DFT results

sublimation 1/2 Mg2(thd)2(dmamp)2(s) → MgC17H33NO3(g), molecular crystal, space group P-1, 1 formula unit per primitive cell
functional: rev-vdW-DF2
remark: this method missed its lab check on differences between like compounds; probably too high, as the crystal has no thermal expansion or disorder; a very soft mode may overstate the entropy and pressure
Δ$_{sub}$S at 298 K and 1 bar: 266 J/(mol K)

sublimation 1/4 K4(OSiMe3)4(s) → KC3H9OSi(g), molecular crystal, space group F-43c, 2 formula units per primitive cell
functional: rev-vdW-DF2
remark: this method missed its lab check on differences between like compounds; probably too high, as the crystal has no thermal expansion or disorder
Δ$_{sub}$S at 298 K and 1 bar: 207 J/(mol K)

solid Zr(C6H10NO)2(NEt2)2 (C6H10NO has SMILES CN=C(C)C=C(C)[O-]), molecular crystal, space group C2/c, 2 formula units per primitive cell
functional: rev-vdW-DF2
remark: this method missed its lab check on differences between like compounds; probably too high, as the crystal has no thermal expansion or disorder
Δ$_{sub}$S at 298 K and 1 bar: 264 J/(mol K)

solid Cr(C7H5F3)(C7H5N) (C7H5F3 has SMILES FC(F)(F)c1ccccc1, C7H5N has SMILES N#Cc1ccccc1), molecular crystal, space group P21/c, 4 formula units per primitive cell
functional: rev-vdW-DF2
remark: this method missed its lab check on differences between like compounds; probably too high, as the crystal has no thermal expansion or disorder
Δ$_{sub}$S at 298 K and 1 bar: 213 J/(mol K)

sublimation 1/2 In2(C4H7O3)2(Me)4(s) → InC6H13O3(g) (C4H7O3 has SMILES COC(=O)C(C)[O-]), molecular crystal, space group P21
functional: rev-vdW-DF2
remark: this method missed its lab check on differences between like compounds; probably too high, as the crystal has no thermal expansion or disorder
Δ$_{sub}$S at 298 K and 1 bar: 232 J/(mol K)

solid Cd(diglyme)(hfac)2, molecular crystal, space group P-1, 4 formula units per primitive cell
functional: rev-vdW-DF2
remark: this method missed its lab check on differences between like compounds; probably too high, as the crystal has no thermal expansion or disorder
Δ$_{sub}$S at 298 K and 1 bar: 286 J/(mol K)

sublimation Au2(C10H17N2)2(s) → Au2(C10H17N2)2(g) (C10H17N2 has SMILES CC1(C)CC2CC(C)(C)[N-]C2=N1), molecular crystal, space group Pbca, 4 formula units per primitive cell
functional: rev-vdW-DF2
remark: this method missed its lab check on differences between like compounds; probably too high, as the crystal has no thermal expansion or disorder
Δ$_{sub}$S at 298 K and 1 bar: 228 J/(mol K)

sublimation 1/2 Al2(C7H17N2O)2(Me)4(s) → AlC9H23N2O(g) (C7H17N2O has SMILES CN(C)CC([O-])CN(C)C), molecular crystal, space group P-1, 1 formula unit per primitive cell, hypothetical packing copied from the In analogue, an ordered model of a disordered crystal
functional: rev-vdW-DF2
remark: this method missed its lab check on differences between like compounds; probably too high, as the crystal has no thermal expansion or disorder
Δ$_{sub}$S at 298 K and 1 bar: 240 J/(mol K)